DFT results

MACE-MPA-0 (machine-learned potential) predicts that La12PdAuIn4 (space group P-62m) (remark: doubtful: the cell and its end members may not have kept one structure) has a mixing energy relative to La6PdIn2 and La6AuIn2 in the P-62m structure of 0.743 meV atom⁻¹.